At the DFT-r2SCAN level, a (010) slab of Ti2CoNiSi2 in Pmc21, No. 26 (t_film = 6.9 Å) shows a mean nearest-neighbor separation of 2.353 angstrom, a vertical distance between the film's topmost and bottommost nuclei of 5.539 angstrom and a shortest nearest-neighbor distance of 2.236 angstrom.
According to DFT-r2SCAN, the (010) surface of Ba6PN2 in C2/m (6.2 Å film) has a mean nearest-neighbor separation of 2.515 angstrom, a vertical distance between the film's topmost and bottommost nuclei of 6.623 angstrom and a shortest nearest-neighbor distance of 2.293 angstrom.
According to DFT-r2SCAN, a (001) slab of Ba2InO4 in I4/mmm, No. 139 (t_film = 6.6 Å) has a mean nearest-neighbor separation of 2.324 angstrom, a vertical distance between the film's topmost and bottommost nuclei of 4.258 angstrom and a shortest nearest-neighbor distance of 2.114 angstrom.
According to DFT-r2SCAN, the (10-10) surface of Mo2PtC in P-3m1 (10.0 Å film) has a mean nearest-neighbor separation of 2.245 angstrom, a vertical distance between the film's topmost and bottommost nuclei of 8.841 angstrom and a shortest nearest-neighbor distance of 2.052 angstrom.
According to DFT-PBEsol, a (11-20) slab of Cr4ZnC2P in P-6m2, No. 187 (t_film = 5.7 Å) has a mean nearest-neighbor separation of 2.023 angstrom, a vertical distance between the film's topmost and bottommost nuclei of 5.003 angstrom and a shortest nearest-neighbor distance of 1.859 angstrom.
At the HSE06+D3 level, a 2D slab of HfZrSnS6 in R3, No. 146 (3-layer slab) shows a mean nearest-neighbor separation of 2.547 angstrom, a geometric thickness (center to center of the outermost atoms) of 15.15 angstrom and an average interlayer distance d of 6.126 angstrom.
According to DFT-r2SCAN, a (100) slab of La2Rh2In3 in C2/m, No. 12 (t_film = 9.4 Å) has a mean nearest-neighbor separation of 2.612 angstrom, a vertical distance between the film's topmost and bottommost nuclei of 7.665 angstrom and a shortest nearest-neighbor distance of 2.447 angstrom.
At the DFT-r2SCAN level, a (110) slab of TiIrCuAl in F-43m, No. 216 (t_film = 6.4 Å) shows a mean nearest-neighbor separation of 2.549 angstrom, a vertical distance between the film's topmost and bottommost nuclei of 4.338 angstrom and a shortest nearest-neighbor distance of 2.483 angstrom.
At the DFT-r2SCAN level, a (100) slab of Mg4CuZn in I422, No. 97 (t_film = 9.8 Å) shows a mean nearest-neighbor separation of 2.674 angstrom, a vertical distance between the film's topmost and bottommost nuclei of 8.517 angstrom and a shortest nearest-neighbor distance of 2.576 angstrom.
According to DFT-PBEsol, a (110) film of Au8Ag (about 12 Å thick ({100} on the underlying cubic axes), with Pd for the outermost Au) has a mean nearest-neighbor separation of 2.789 angstrom, a geometric thickness (center to center of the outermost atoms) of 9.784 angstrom and a distance from a substituted site to the nearest host atom in the film of 2.750 angstrom.
According to DFT-r2SCAN, a (100) slab of MgPt5Ag2 in I4/mmm, No. 139 (t_film = 9.8 Å) has a mean nearest-neighbor separation of 2.732 angstrom, a vertical distance between the film's topmost and bottommost nuclei of 8.136 angstrom and a shortest nearest-neighbor distance of 2.662 angstrom.
At the DFT-r2SCAN level, the (11-20) surface of ZnGeN2 in R3m (8.0 Å film) shows a mean nearest-neighbor separation of 1.846 angstrom, a vertical distance between the film's topmost and bottommost nuclei of 6.914 angstrom and a shortest nearest-neighbor distance of 1.738 angstrom.
At the DFT-r2SCAN level, the (110) surface of RhPdZnGa in F-43m (17.0 Å film) shows a mean nearest-neighbor separation of 2.569 angstrom, a vertical distance between the film's topmost and bottommost nuclei of 15.26 angstrom and a shortest nearest-neighbor distance of 2.490 angstrom.
According to DFT-r2SCAN, a (110) slab of HfTi2V2N5 in I4/mmm, No. 139 (t_film = 8.5 Å) has a mean nearest-neighbor separation of 2.030 angstrom, a vertical distance between the film's topmost and bottommost nuclei of 6.614 angstrom and a shortest nearest-neighbor distance of 1.966 angstrom.
According to DFT-r2SCAN, a (11-20) slab of HfCu2 in P6/mmm, No. 191 (t_film = 12.7 Å) has a mean nearest-neighbor separation of 2.553 angstrom, a vertical distance between the film's topmost and bottommost nuclei of 10.58 angstrom and a shortest nearest-neighbor distance of 2.417 angstrom.
According to DFT-r2SCAN, a (110) slab of LaYAg2 in Fm-3m, No. 225 (t_film = 10.4 Å) has a mean nearest-neighbor separation of 3.047 angstrom, a vertical distance between the film's topmost and bottommost nuclei of 8.355 angstrom and a shortest nearest-neighbor distance of 3.013 angstrom.
According to DFT-PBEsol, a (010) slab of Au2Cu in Pnma, No. 62 (t_film = 6.0 Å) has a mean nearest-neighbor separation of 2.636 angstrom, a vertical distance between the film's topmost and bottommost nuclei of 4.107 angstrom and a shortest nearest-neighbor distance of 2.627 angstrom.
According to r2SCAN+D3(BJ), a 2D slab of NbWS3Se in P21/m, No. 11 (1-layer) has a mean nearest-neighbor separation of 2.437 angstrom, a geometric thickness (center to center of the outermost atoms) of 3.249 angstrom, a unit cell dimension a of 3.298 angstrom and a b-axis lattice constant of 5.718 angstrom.
According to DFT-HSE06, a (11-20) slab of Mg2Cd2S3Te in R3m, No. 160 (t_film = 10.5 Å) has a mean nearest-neighbor separation of 2.488 angstrom, a vertical distance between the film's topmost and bottommost nuclei of 9.531 angstrom and a shortest nearest-neighbor distance of 2.373 angstrom.
At the DFT-r2SCAN level, a (010) slab of W2Ga2Al7 in C2/m, No. 12 (t_film = 4.1 Å) shows a mean nearest-neighbor separation of 2.623 angstrom, a vertical distance between the film's topmost and bottommost nuclei of 3.684 angstrom and a shortest nearest-neighbor distance of 2.577 angstrom.
According to DFT-PBEsol, the (100) surface of Zn2NBr in Pna21 (6.2 Å film) has a mean nearest-neighbor separation of 1.969 angstrom, a vertical distance between the film's topmost and bottommost nuclei of 4.170 angstrom and a shortest nearest-neighbor distance of 1.798 angstrom.
At the DFT-r2SCAN level, a (010) slab of In4Sn5 in C2/m, No. 12 (t_film = 4.8 Å) shows a mean nearest-neighbor separation of 2.977 angstrom, a vertical distance between the film's topmost and bottommost nuclei of 2.986 angstrom and a shortest nearest-neighbor distance of 2.909 angstrom.
At the DFT-r2SCAN level, a (110) slab of Ti3FeN in Cmcm, No. 63 (t_film = 8.6 Å) shows a mean nearest-neighbor separation of 2.064 angstrom, a vertical distance between the film's topmost and bottommost nuclei of 7.462 angstrom and a shortest nearest-neighbor distance of 1.948 angstrom.
At the DFT-HSE06 level, a (11-20) slab of BeZn4S3Te2 in R3m, No. 160 (t_film = 7.9 Å) shows a mean nearest-neighbor separation of 2.322 angstrom, a vertical distance between the film's topmost and bottommost nuclei of 7.216 angstrom and a shortest nearest-neighbor distance of 2.056 angstrom.